DFT results

crystal & symmetry & case & theory & E$_{ads}$(O) on a metal or metalloid ion [eV] \\
\hline
wurtzite CoO & P63mc & (10-10) surface, on: cation & r2SCAN & 1.03 \\